Crystal  Symmetry  Case  Theory  Remark  Result
(2×1) reconstruction of clean Si(001)  -  band of the Ge-H stretch of GeH bonded to three Si (one mode per cell) at the reacting site after the step SnH4(g) → SnH3* + H* (at neighbouring atoms of two dimers in one row (bare Ge and bare Ge)), 2.4 nm² cell  r2SCAN+rVV10  the product may have lower forms  mean bond distance of the stretching bonds 1.542 Å; interatomic force constant along the bond axis, from the Cartesian Hessian 14.8 eV/Å²
wurtzite (B4) ZnO with a bare (10-10) surface  -  O atom (bonded to H and C, and to Zn of the surface; donating an H bond to O) of intact adsorbed EtOH, coverage 0.75 per nm²  PBEsol ΔSCF on r2SCAN+rVV10 geometries  -  O 1s binding energy (referenced to the vacuum level of the adsorbate-free surface, calibrated to one measured line) 537.95 eV; binding energy offset of the oxygen 1s photoemission peak from the substrate's own peak 2.33 eV
rutile TiO2  -  Co-for-Ti substitution (CoTi), net spin 2 μB at charge +1 and 1 μB at charge 0  HISS  one charge is never the lowest (negative U); the same atoms are lower as another defect; a lower electronic state was found; depends on the cell's size; such values missed their lab check  vertical photoluminescence energy for electron capture at charge +1 1.45 eV
2H-WS2 (P63/mmc) with a substitutional Tc_W density of 7.7×10²⁰ cm⁻³ (4.17% of the W sublattice)  -  bulk layered crystal, periodic array of neutral dopants, at the undoped r2SCAN+rVV10 lattice, site symmetry mm2, no spin-orbit coupling  LAK on r2SCAN+rVV10 geometries  not checked against measurements; another form is close in energy, and other methods may prefer it; the conduction band edge is ill-defined  shift on doping of the fourth-lowest level into which the conduction band edge splits (minority spin) 0.109 eV; spectral weight of the fourth-lowest level into which the conduction band edge splits (minority spin) 17 %
bond-breaking step RuOF4* → RuOF3* + fluorine adatom on ruthenium (0001) with a preadsorbed CH3 density of 5.9 nm⁻²  -  1.02 nm² cell  harmonic transition-state theory on optB88-vdW//rev-vdW-DF2  the same calculation in rev-vdW-DF2 missed its lab check on clean surfaces' barriers; the saddle has no imaginary mode on a rigid slab; may be too fast, as any rise to the separated fragments isn't counted  log10 of the forward rate constant in s⁻¹ at 200 °C 9.3; log10 of the forward rate constant in s⁻¹ at 300 °C 10.0; log10 of the forward rate constant in s⁻¹ at 400 °C 10.5
amorphous indium-gallium oxide (2:1 In:Ga)  -  12 O atoms (those within 4 Å of the defect) at an O vacancy (charge 0; the missing O was bonded to 2 In and 1 Ga; nearest metals Ga at 1.7 Å, In at 1.9 Å, In at 2.4 Å, In at 3.0 Å and Ga at 3.1 Å)  r2SCAN  not checked against measurements; a learned potential made the glass  mean initial-state chemical shift in O 1s binding energy with respect to the same sites in the defect-free host 0.04 eV
a-InGaZnO (In:Ga:Zn = 1:3:2)  -  O atom (bonded to 1 In and 3 Ga; 3.11 Å from the defect) at interstitial H (charge -1; as H on metal; nearest metals Ga at 1.6 Å, Zn at 1.8 Å, Ga at 3.1 Å, In at 3.2 Å and Ga at 3.3 Å)  LAK on r2SCAN geometries  such values missed their lab check; a learned potential made the glass; usually not the lowest form at this charge; the sign means little, as η is near 1  nuclear quadrupole coupling constant C_Q of ¹⁷O 3.16 MHz
Zr-doped GaAs (F-43m, 6.25% of Ga sites substituted, 1.4×10²¹ cm⁻³)  -  periodic array of neutral dopants, at the undoped r2SCAN lattice, no spin-orbit coupling  r2SCAN  not checked against measurements  energy shift of the top of the valence band on doping, with the cores of the host atoms lined up -0.213 eV; band-unfolding weight of the VBM state 89 %; zirconium character of the valence band edge 5.6 %; VBM exchange splitting ΔEex (minority − majority) 0.019 eV; ΔEC on doping (host-core aligned) 0.135 eV; spectral weight retained by the conduction band edge 86 %
surface reaction Ni(CH2CHCH2)2(a) → Ni(CH2CHCH2)(a) + CH2CHCH2(a) on Si-terminated NiSi2(111) with Cl preadsorbed at 7.8 atoms nm⁻²  -  1.15 nm² cell  harmonic transition-state theory on rev-vdW-DF2  this method missed its lab check on clean surfaces' barriers; the surface itself rearranges; the layer rearranges into a higher form than its reference, and a lower one may exist; may be too fast, as any rise to the separated fragments isn't counted  log10 of the reactive sticking probability at 300 °C, assuming no blocking by the layer -10.1
vacuum-separated ZrO2 (011) slab containing 8 cation planes and constructed from the non-centrosymmetric orthorhombic structure (space group Pca2_1)  -  polar axis c, with 1 × (3 O replaced by 2 N) on each face per 38 Å² cell  one-shot HSE06 on r2SCAN+rVV10 orbitals and geometries  not checked against measurements; the k-mesh can miss a band edge  depth of the bulk conduction band minimum below the vacuum level of the positive polar face 1.51 eV; electron affinity χ of the negatively poled surface, referenced to the bulk conduction band minimum 2.07 eV
hexagonal TiB2  P6/mmm  Fe_i diffusion  PBEsol on r2SCAN geometries  not checked against measurements  activation energy for migration within the (001) plane 0.19 eV; migration energy for three-dimensional diffusion 2.06 eV
monoclinic HfO2  P2_1/c  Ta-for-Hf substitution complexed with a N-for-O substitution (TaHf–NO), on the O site with 4 Hf neighbours at a mean 2.20 Å, net spin 0 μB at charge 0 and 1 μB at charge -1  r2SCAN  this method missed its lab check  (0/1-) defect level above the top of the valence band 4.30 eV; (0/1-) defect level below the bottom of the conduction band 0.28 eV